DFT results

* Pd₃NiO₆ (Pbam, #55), start: r²SCAN+U: DFT (r2SCAN+U) E_g (r2SCAN+U starting point of G0W0) 0.38 eV